Computed values

Calculations on a (100)-oriented surface of ZrTa$_{2}$N in P4/nmm, no. 129 (6.6 Å thick film) with DFT-PBEsol yield a surface energy of 2.79 J/m2.
Calculations on the (110) surface of Hf2ZrC3 in I4/mmm (9.3 Å film) with vdW-DF3-opt2 (remark: doubtful: it includes the strain energy of another functional's geometry) yield a surface energy of 2.07 J/m2.
Calculations on the (100) surface of In5GaAs2Sb4 in C2 (13.4 Å film) with DFT (LDA) (remark: doubtful: it includes the strain energy of another functional's geometry) yield a surface energy of 0.56 J/m2.
Calculations on a (110)-oriented surface of TiTa$_{2}$C$_{2}$ in C2/c, no. 15 (4.4 Å thick film) with PET-OMAD-S (machine-learned potential) yield a surface energy of 3.61 J/m2.
With DFT-PBEsol, we obtain for a (001)-oriented surface of Cu$_{2}$RhSe$_{4}$ in P2/m, no. 10 (11.4 Å thick film) a surface energy of 0.56 J/m2.
With DFT-PBEsol, we obtain for a (110)-oriented surface of B2 VTc (10.6 Å thick film) a surface energy of 3.29 J/m2.
Calculations on the (10-10) surface of Sc3Rh4Cu in R-3m (6.4 Å film) with SOGGA (remark: doubtful: it includes the strain energy of another functional's geometry) yield a surface energy of 2.21 J/m2.
With rev-vdW-DF2, we obtain for a (001)-oriented surface of BaPdGe in P2$_{1}$3, no. 198 (13.5 Å thick film) (remark: doubtful: it includes the strain energy of another functional's geometry) a surface energy of 0.99 J/m2.
Calculations on the (010) surface of TiTaAl4 in Cmcm (12.2 Å film) with DFT-r2SCAN yield a surface energy of 1.87 J/m2.
With DFT-r2SCAN, we obtain for a (11$\bar{2}$0)-oriented surface of Ga$_{5}$PAs$_{3}$Sb in R3m, no. 160 (4.0 Å thick film) a surface energy of 0.51 J/m2.
With DFT-HSE06, we obtain for a (100)-oriented surface of K$_{2}$SnBr$_{4}$ in C2/m, no. 12 (12.4 Å thick film) a surface energy of 0.08 J/m2.
With AM05, we obtain for a (10$\bar{1}$0)-oriented surface of Ba$_{2}$LaAg$_{6}$ in P6/mmm, no. 191 (14.4 Å thick film) (remark: doubtful: it includes the strain energy of another functional's geometry) a surface energy of 0.81 J/m2.
With HISS, we obtain for the (101) surface of Fe2PtPdNi2 in P4/mmm (10.2 Å film) (remark: doubtful: it includes the strain energy of another functional's geometry) a surface energy of 1.67 J/m2.
Calculations on a (110)-oriented surface of Co$_{3}$Cu$_{4}$ in Imm2, no. 44 (10.1 Å thick film) with PET-OMat-S (machine-learned potential) yield a surface energy of 1.68 J/m2.
Calculations on a (010)-oriented surface of Ca$_{2}$ZrO$_{4}$ in Pbam, no. 55 (14.7 Å thick film) with DFT-PBEsol yield a surface energy of 1.16 J/m2.
With DFT-HSE06, we obtain for a (11$\bar{2}$0)-oriented surface of Hf$_{2}$CN$_{4}$ in P$\bar{3}$m1, no. 164 (3.5 Å thick film) a surface energy of 1.22 J/m2.
Calculations on a (11$\bar{2}$0)-oriented surface of TaWMo$_{2}$P$_{4}$ in P3m1, no. 156 (6.4 Å thick film) with DFT-PBEsol yield a surface energy of 2.68 J/m2.
Calculations on a (11$\bar{2}$0)-oriented surface of InB$_{3}$N$_{4}$ in P3m1, no. 156 (6.9 Å thick film) with DFT-HSE06 yield a surface energy of -0.90 J/m2.
Calculations on a (001)-oriented surface of Ag$_{4}$SnSe$_{5}$ in I4/m, no. 87 (10.9 Å thick film) with HISS (remark: doubtful: it includes the strain energy of another functional's geometry) yield a surface energy of 0.22 J/m2.
With DFT-r2SCAN, we obtain for a (11$\bar{2}$0)-oriented surface of KMnSbI$_{6}$ in P312, no. 149 (15.1 Å thick film) a surface energy of 0.12 J/m2.
Calculations on a (001)-oriented surface of Ca$_{4}$Ir in I4$_{1}$/amd, no. 141 (6.1 Å thick film) with r2SCAN+SOC (remark: doubtful: it includes the strain energy of another functional's geometry) yield a surface energy of 0.52 J/m2.
Calculations on a (10$\bar{1}$0)-oriented surface of Zr$_{2}$CoGa$_{3}$ in P6$_{3}$/mmc, no. 194 (4.5 Å thick film) with DFT-PBEsol yield a surface energy of 1.76 J/m2.
Calculations on a (10$\bar{1}$0)-oriented surface of GdPt$_{2}$In in P6$_{3}$/mmc, no. 194 (7.9 Å thick film) with HISS (remark: doubtful: it includes the strain energy of another functional's geometry) yield a surface energy of 1.68 J/m2.
Calculations on a (100)-oriented surface of KPdH in Cmcm, no. 63 (5.4 Å thick film) with DFT (LDA) (remark: doubtful: it includes the strain energy of another functional's geometry) yield a surface energy of 0.31 J/m2.